Simulation summary

PBE+D3(BJ) predicts that In2 S1 Se1 (P3m1) has a volume of 27.7 Å³ per atom.
PET-OMAD-S+D3(BJ) (machine-learned potential) gives Ga3 In1 S1 Se3 (P3m1) (-1% equibiaxial strain in (0001)) a volume of 22.9 Å³ per atom.